Simulation summary

SiH4 adsorbed on Ni-terminated δ-Ni2Si(100) (axes b < a < c) precovered with 1.9 (EtCp) per nm², 1.57 nm² of surface per periodic cell; rev-vdW-DF2 (remark: it may split as it lands); net Bader charge of the adsorbate -0.05 e; ΔΦ_ads 0.27 eV; highest harmonic wavenumber of the adsorbate 2107 1/cm